First-principles data

When the unimolecular gas-phase decomposition of Si(OH)₃ to Si(OH)₂ + OH is calculated with CCSD(T)//ωB97X-D3(BJ) (remark: not checked against measurements), the ΔE_diss(0 K) is 3.39 eV.

We ran B2GP-PLYP-D3(BJ)//ωB97X-D3(BJ) on the gas-phase dissociation Cu(allyl)2 → Cu(allyl) + allyl (remark: not checked against measurements) and found that its ΔE_diss(0 K) is 1.44 eV.

When the gas-phase dissociation BMeBr2 → BBr2 + CH3 is calculated with PBE0-D3(BJ)//ωB97X-D3(BJ) (remark: not checked against measurements), the ΔE_diss(0 K) is 4.36 eV.

We ran B2GP-PLYP-D3(BJ)//ωB97X-D3(BJ) on the gas-phase dissociation HfCp2(OH) → HfCp2 + OH (remark: not checked against measurements; a ground state's spin is unsure) and found that its ΔE_diss(0 K) is 5.56 eV.